Q: What does DFT-HSE06 give for monoclinic ScTl₃S₃ (No. 11)?
A: The computed direct band gap is 2.05 eV, the computed fundamental gap including spin–orbit effects is 1.07 eV and the computed smallest direct gap including spin–orbit coupling (SOC) is 1.86 eV.

Q: What does DFT-HSE06 give for C20H20Br2CuN4O4 (P-1)?
A: The computed direct band gap is 3.17 eV.

Task: estimate the DFT-HSE06 result for orthorhombic K₂BO₃H (No. 62).
Answer: computed direct band gap 5.30 eV and computed fundamental gap including spin–orbit effects 5.30 eV

Q: What does DFT-r2SCAN give for monoclinic CeRbF₅ (No. 15)?
A: The computed direct band gap is 2.96 eV.